First-principles data

Q: What does r2SCAN+rVV10 give for a surface O atom (bonded to H and Si, and to W of the adsorbate; donating an H bond to O; 0.2 Å below the adsorbate-free surface's top heavy atom) beside the adsorbed product of the step O-WCl4* + NH3 → O-WCl3(NH2)* + HCl (earlier: WCl5 binds at O-H and loses Cl as HCl) on (101)-oriented α-cristobalite SiO<sub>2</sub> with a single-silanol surface concentration of 4.9 × 10¹⁴ cm⁻² (at a coverage of 0.61/nm²) (remark: the product may have lower forms)?
A: The O–H bond length is 0.97 Å, the O–Si bond length is 1.66 Å, the O–W(ads) bond length is 2.43 Å and the H···O distance as donor D in D–H···O is 2.19 Å.

Q: What does rev-vdW-DF2 give for the reaction Pt(MeCp)* → Pt(cyclo[C(CH2)CHCHCHCH])* + H* on Pt(111) (remark: the barrier may be too low, as DFT didn't follow the whole path)?
A: The C–H distance in the transition state, breaking bond is 1.84 Å, the absolute value of the transition-state imaginary frequency, frozen slab is 110 cm^-1, the net Bader charge of the adsorbate at the transition state is 0.43 e and the ZPE correction to the forward barrier is -0.15 eV.

Q: What does rev-vdW-DF2 give for the band of the symmetric N-C stretch of CH3 bonded to N (3 modes per cell) at the reacting site after the step N-H* + Hf(NMe2)4 → N-Hf(NMe2)3* + HNMe2 on NH<sub>2</sub>/NH-terminated β-Si<sub>3</sub>N<sub>4</sub>(0001) (6.0 NH<sub>2</sub> nm⁻², 6.0 NH nm⁻²) (1.5 nm² supercell) (remark: not checked against measurements; the product may have lower forms)?
A: The integrated IR absorption intensity per cell, polarised along the surface normal is 7.8 km/mol.

Task: estimate the r2SCAN with semicore states result for a Zn atom (bonded to 5 O at 2.00 to 2.37 Å) in amorphous In-Ga-Zn oxide (In:Ga:Zn = 2:1:3) (defect-free, quenched sample 7) (remark: such values missed their lab check; a learned potential made the glass).
Answer: electric quadrupole interaction constant C_Q(⁶⁷Zn) -16.8 MHz

Task: estimate the r2SCAN+rVV10 result for a cluster of 2 Pt atoms on W(110) precovered with 0.5 ML of O at threefold sites in a (2×1) pattern (most stable isomer lying flat on the surface).
Answer: shortest Pt-Pt bond length in the cluster 2.82 Å, closest contact with a surface W atom 2.55 Å, sum of the Bader charges of the cluster atoms -1.06 e, cluster net spin magnetic moment from Hirshfeld analysis 0.0 μ_B and E<sub>adh</sub> (vs. isolated cluster at its as-adsorbed geometry, positive if bound) 9.45 eV

Task: estimate the LAK ΔSCF on r2SCAN geometries result for an O atom (neighbours Ga at 1.77 Å (which has 3 O), Ga at 1.83 Å (4 O), Zn at 2.08 Å (5 O); 3.12 Å from the defect) at an O vacancy (charge +2; the missing O was bonded to 1 In, 1 Ga and 1 Zn; nearest metals In at 2.1 Å, Ga at 2.4 Å, Zn at 2.7 Å, Ga at 3.6 Å and Ga at 3.7 Å) in a-InGaZnO<sub>4</sub> (cooling rate 3 K/ps) (remark: not checked against measurements; a learned potential made the glass; includes a lasting rearrangement of the glass; without the cell's charged background, about 0.2 eV higher per unit of positive charge).
Answer: O 1s BE shift vs. mean O BE of the defect-free film 1.24 eV

Q: What does r2SCAN on r2SCAN+rVV10 geometries give for a Ti atom (bonded to 4 O, and to O of the surface) of intact adsorbed Ti(OEt)4 on hydroxylated α-Al<sub>2</sub>O<sub>3</sub> (0001) facet with bridge-bonded OH at a surface concentration of 15.3/nm² (at a coverage of 0.73/nm²)?
A: The Q<sub>Bader</sub> of Ti (ground state) is 2.27 e.

Task: estimate the RPBE at r2SCAN's lattice result for a silicon–hydrogen defect pair (Si<sub>Al</sub>–H<sub>i</sub>) in rhombohedral AlLaO<sub>3</sub> [R-3c] (charge 0, C1 symmetry, local vibrational mode: the highest of 3) (remark: may depend on the cell's size and k-points).
Answer: harmonic wavenumber 1571 cm^-1

Task: estimate the r2SCAN result for phosphorus incorporated on the germanium sublattice in quartz-type GeO<sub>2</sub> (charge +1, C2 symmetry, local vibrational mode: the 3rd highest of 9) (remark: its lab check passed, but had no case like this).
Answer: harmonic wavenumber 1073 cm^-1

Q: What does transition-state theory on rev-vdW-DF2//r2SCAN+rVV10 give for the etch step (*Ge)(*GeH)2GeH + NH3(g) → (*GeH)2GeH(NH2) + *GeH (NH3 breaking the Ge-Ge back bond) on H-Ge(110) surface with each top Ge atom singly terminated (1.36 nm² supercell) (remark: r2SCAN+rVV10 missed its lab check on barriers)?
A: The base-10 logarithm of the reaction rate in s⁻¹ per unoccupied site, starting from the gaseous reactant at 1 Torr and 25 °C is -14.6, the base-10 logarithm of the reaction rate in s⁻¹ per unoccupied site, starting from the gaseous reactant at 1 Torr and 250 °C is -7.3, the base-10 logarithm of the reaction rate in s⁻¹ per unoccupied site, starting from the gaseous reactant at 1 Torr and 600 °C is -3.2, the log10 of the rate constant in s⁻¹ for reaction from the adsorbed state at 25 °C is -8.4 and the log10 of the rate constant in s⁻¹ for reaction from the adsorbed state at 250 °C is -0.4.

Q: What does r2SCAN with semicore states give for an O atom (bonded to 4 In at 2.10 to 2.19 Å) in non-crystalline In–Ga–Zn oxide with [In]:[Ga]:[Zn] = 3:1:1 (pristine, quenched model 5) (remark: such values missed their lab check; a learned potential made the glass)?
A: The ¹⁷O QCC (C_Q) is -1.34 MHz.

Task: estimate the r2SCAN result for a boron–hydrogen defect pair (B<sub>Be</sub>–H<sub>i</sub>) in wurtzite BeO (charge 0, Cs symmetry, local vibrational mode: the highest of 3, mainly a stretch of B-H) (remark: the neighbours' giving way would lower it by roughly 1%).
Answer: 1D anharmonic fundamental frequency along this mode 2952 cm^-1, anharmonic wavenumber of the first overtone 5850 cm^-1, anharmonic fundamental wavenumber with deuterium substituted for hydrogen 2163 cm^-1, anharmonic isotopic frequency ratio ν_H/ν<sub>D</sub> 1.365 and percentage change in wavenumber from harmonic to anharmonic -1.8 %